First-principles data

We ran HSE on Ag1 Hg1 Pd2 (No. 123) and found that its density of states within about 0.4 eV of the Fermi energy is 0.205 states/eV per atom. We ran HISS on ordered YSi1.5Ge1.5 (No. 12) ((2+2) SL) and found that its density of states within about 0.4 eV of the Fermi energy is 0.263 states/eV per atom. We ran GGA-PBEsol on Co3 Ru1 Ta2 (No. 166) and found that its density of states within about 0.4 eV of the Fermi energy is 1.387 states/eV per atom, its electron spin polarization in an energy window around EF is -2.51 % and its largest local spin magnetic moment μ_spin is 0.136 μB. When Ag1 Mo1 Nb2 Ru4 (No. 123) is calculated with GGA-PBEsol, the density of states within about 0.4 eV of the Fermi energy is 0.774 states/eV per atom. We ran OFR2 on Dy1 Gd1 H6 (No. 187) ((1+1) SL) and found that its density of states within about 0.4 eV of the Fermi energy is 0.547 states/eV per atom, its electron spin polarization in an energy window around EF is -91.45 % and its largest local spin magnetic moment μ_spin is 6.654 μB. We ran HSE03 on Ga2 Pt4 V1 Zr1 (No. 164) ((2+2) SL) and found that its density of states within about 0.4 eV of the Fermi energy is 0.361 states/eV per atom. When Mn1 Ni2 Pt1 (No. 119) is calculated with DFT-LDA (remark: not the ground state), the density of states within about 0.4 eV of the Fermi energy is 1.606 states/eV per atom, the electron spin polarization in an energy window around EF is 26.17 % and the largest local spin magnetic moment μ_spin is 3.111 μB. When BaAg2ZnGe (Imm2) is calculated with M11-L, the density of states within about 0.4 eV of the Fermi energy is 0.372 states/eV per atom. We ran vdW-DF2 on Co4 Fe1 Ga2 Zn1 (No. 123) and found that its density of states within about 0.4 eV of the Fermi energy is 0.613 states/eV per atom, its electron spin polarization in an energy window around EF is -0.38 % and its largest local spin magnetic moment μ_spin is 2.587 μB. When CaLiGa3 (I-4m2) is calculated with AM05, the density of states within about 0.4 eV of the Fermi energy is 0.356 states/eV per atom. When Ge1 N1 Ti3 (No. 63) is calculated with GGA-PBEsol, the density of states within about 0.4 eV of the Fermi energy is 0.547 states/eV per atom, the isotropic shear modulus μ (Hill approximation) is 106.0 GPa, the polycrystalline Young's modulus (Hill) is 266.1 GPa, the Poisson's ratio νH in the Hill approximation is 0.255, the longitudinal sound speed in the polycrystalline material is 7.430 km/s and the vt (polycrystal) is 4.259 km/s. We ran HSE on Cu1 Pd1 Te4 (No. 10) and found that its density of states within about 0.4 eV of the Fermi energy is 0.419 states/eV per atom.